r2SCAN+rVV10 run on one Se atom on free-standing graphene with a single C vacancy whose 3 rim atoms are replaced by N, in its as-landed position finished: distance to the membrane center plane = 1.79 Å, Bader effective charge of Se = 0.41 e, site-projected magnetic moment of Se inside its PAW sphere = 0.38 μ_B, minimum guest-to-sheet selenium–nitrogen distance r_min = 1.87 Å, maximum displacement of the membrane atoms = 0.75 Å, M_tot (spin) = 1 μ_B
r²SCAN run on amorphous GaZnO_x (Ga/Zn = 1/5), O atom (bonded to 1 Ga and 3 Zn; 3.49 Å from the defect) at an O vacancy holding one H (charge -1; as H on metal; the missing O was bonded to 4 Zn; nearest metals Zn at 1.6 Å, Zn at 1.7 Å, Zn at 1.7 Å, Zn at 2.2 Å and Zn at 3.5 Å) (remark: such values missed their lab check; a learned potential made the glass; metals trap two of the electrons, and in HSE06 such forms are almost never as stable as charge +1) finished: nuclear quadrupole coupling constant C_Q of ¹⁷O = -2.88 MHz, quadrupolar asymmetry parameter ηQ = 0.84
r2SCAN+rVV10 run on Ga-doped antipolar orthorhombic Pbca ZrO2 with 6.25% Ga on the cation sites and 1.56% charge-compensating O vacancies on the O sites, in-plane lattice fixed to the polar phase's (111) plane at 0% biaxial strain, most stable orientation of this phase, one Zr30Ga2O63 special quasirandom structure finished: mean Bader charge on Ga atoms = 2.00 e, mean Bader charge on Zr atoms = 2.69 e, mean Bader charge on O atoms = -1.34 e
HISS + transition-state theory with a kT/h prefactor run on an N vacancy near the interface of SiO2 on GaN(1-100), 6.2 Å into the GaN from interface 1, total charge +2, reaction: H in the N vacancy → the vacancy + H on a nearby anion (remark: one path at one site in one model; a higher saddle may be missing; not checked against measurements) finished: log₁₀ of the forward reaction rate (s⁻¹) including zero-point energy at 125 °C = -18.9, log₁₀ of the forward reaction rate (s⁻¹) including zero-point energy at 400 °C = -5.7, base-10 logarithm of the reverse rate constant (s⁻¹) including zero-point energy at 125 °C = -0.3, base-10 logarithm of the reverse rate constant (s⁻¹) including zero-point energy at 400 °C = 5.3
LAK on r2SCAN geometries run on amorphous Ga-Zn oxide (Ga:Zn = 1:1), O atom (bonded to 2 Ga and 1 Zn; 2.45 Å from the defect) at interstitial H (charge -1; as a hydroxyl; nearest metals Zn at 2.4 Å, Ga at 2.4 Å, Zn at 2.4 Å, Zn at 2.6 Å and Ga at 3.2 Å) (remark: such values missed their lab check; a learned potential made the glass; metals trap two of the electrons; includes a lasting rearrangement of the glass) finished: nuclear quadrupole coupling constant C_Q of ¹⁷O = -4.08 MHz
r2SCAN molecular dynamics run on tungsten diselenide, Se primary knock-on atom (PKA), 2H polytype, 3-fold W-coordinated, 150-atom supercell at 0 K, r2SCAN+rVV10 lattice constants, recoil ~3° off a bond axis, pointing towards that neighbour, 3° from the nearest bond direction, 46° from the c axis, impact parameter 0.1 Å to the W atom 2.5 Å ahead, single trajectory at a 35.7 eV recoil finished: displacement of the primary knock-on atom from its lattice site at 6.09 fs = 0.56 Å, displacement of the primary knock-on atom from its lattice site at 8.71 fs = 0.78 Å, displacement of the primary knock-on atom from its lattice site at 13.79 fs = 1.08 Å, displacement of the primary knock-on atom from its lattice site at 20.2 fs = 1.09 Å, displacement of the primary knock-on atom from its lattice site at 27.2 fs = 0.84 Å, displacement of the primary knock-on atom from its lattice site at 42.1 fs = 0.27 Å
r2SCAN with semicore states run on amorphous Ga2O3, Ga atom (bonded to 5 O at 1.83 to 2.25 Å), quenched structure 5, no defects (remark: such values missed their lab check; a learned potential made the glass) finished: ⁷¹Ga C_Q = -22.3 MHz
r²SCAN run on extra Rh atom in OSG (SiCOH) with a CH3:Si ratio of 1:3, ground-state site in each structural model, averaged over models (remark: not checked against measurements; the glass is a bond-switching model) finished: (+/2+) level relative to the valence band maximum = 0.46 eV, (0/+) level relative to the valence band maximum = 2.55 eV, (−/0) level relative to the valence band maximum = 4.72 eV
HSE06 run on ferroelectric orthorhombic hafnium oxide, (Y(Hf)–Y(Hf)) defect complex, charge -1, spin 1/2, about C1 symmetry, nucleus: Hf with 7 O at 2.05 to 2.21 Å, 2.15 Å from the atom with the most spin (remark: this charge is never the stable one; the electron may be partly the host's own; the isotropic part lacks core polarization) finished: ¹⁷⁷Hf principal hyperfine coupling constant (smallest in magnitude) = -19.4 MHz, ¹⁷⁷Hf HFC principal value Aii (second largest in magnitude) = -20.9 MHz, ¹⁷⁷Hf A-tensor eigenvalue of largest magnitude = -22.1 MHz
r²SCAN run on near-interface W_Zn plus H in an a-Al2O3/a-InGaZn4O7 stack, d_int = 0.0 Å (in a-Al2O3, from interface #1) (remark: one site in one model; the passivant doesn't stay bonded at the defect; its depth differs with its charge; not checked against measurements) finished: energy change on passivation, atoms exchanged with H2 molecules, Fermi level at midgap of amorphous InGaZn4O7 (negative if exothermic) = -0.72 eV
rev-vdW-DF2 run on reaction Ru(CH2CHCHCH2)(PhEt)* → Ru(cyclo[C(CHCH3)CHCHCHCHCH])(CH2CHCHCH2)* + H* on Ru(0001) precovered with 7.5 O per nm², 1.59 nm² cell, PhEt: ethylbenzene (remark: this method missed its lab check on clean surfaces' barriers; an adsorbate's ring lies on the surface, and has nearly left its metal; an adsorbed state may be short-lived) finished: ETS − EIS, with the adsorbed reactant as initial state = 0.33 eV
harmonic transition-state theory on rev-vdW-DF2 run on the reaction CH3CH(CH3)NCHCHNC(CH3)CH3* + O* → CH3CH(CH3)NCHCNC(CH3)CH3* + OH* on Ni(111) (remark: this method missed its lab check on barriers) finished: log10 of the forward rate constant in site⁻¹ s⁻¹ at 200 °C and unit coverages = 4.1, log10 of the forward rate constant in site⁻¹ s⁻¹ at 300 °C and unit coverages = 5.8, log10 of the forward rate constant in site⁻¹ s⁻¹ at 400 °C and unit coverages = 6.9, log10 of the reverse rate coefficient in s⁻¹ per surface site at 300 °C, for unit coverages of the reacting species = 5.0